Simulation summary

(010)-oriented YF3 surface, reaction Y(OCH3)* + 2 F* → Y vacancy + YF2(OCH3)(g) at a top Y atom (originally bonded to 8 F), surface unit cell of 1.66 nm² by ωB97M-V//r2SCAN+rVV10 (remark: not checked against measurements) → E_des of the etch product 6.70 eV
HfOF2 in amorphous form, reaction HfBr3* + F* → Hf vacancy + HfFBr3(g) at a top Hf atom (originally bonded to 6 F), surface unit cell of 1.39 nm² by HSE06-D3(BJ)//r2SCAN+rVV10 (remark: not checked against measurements; a state may be metastable; one site of one small amorphous model) → E_des of the etch product 2.54 eV